Simulation summary

Q: What does r2SCAN+rVV10 give for the (101) surface of Sn4S5 (I4/m) (remark: perhaps lowered by a distortion)?
A: The surface energy is 0.28 J/m2.

Task: estimate the DFT (PBEsol) result for the (21-30) surface of Ti3Se4 (P63/m).
Answer: surface energy 0.86 J/m2

Task: estimate the r2SCAN meta-GGA result for the (2 1 3) surface plane of Li2MoSiN4 (I-4).
Answer: surface energy 1.63 J/m2

Q: What does r2SCAN+rVV10 give for the (111) surface of PbF2 (Fm-3m)?
A: The surface energy is 0.37 J/m2.

Q: What does r2SCAN meta-GGA give for the (1 1 0) surface plane of calcium zinc oxide Ca3ZnO (Pm-3m)?
A: The surface energy is 0.73 J/m2.

Task: estimate the r2SCAN meta-GGA result for the (1 1 6) surface plane of intermetallic ScCuAl4 (P4/mmm).
Answer: surface energy 1.30 J/m2

Task: estimate the r2SCAN meta-GGA result for the (1 0 3) surface plane of calcium copper silicide CaCu2Si2 (I4/mmm).
Answer: surface energy 1.20 J/m2

Task: estimate the r2SCAN meta-GGA result for the (2 1 1) surface plane of ordered Hf0.75Ti0.25Pt (Im-3m) (remark: perhaps lowered by a distortion).
Answer: surface energy 1.54 J/m2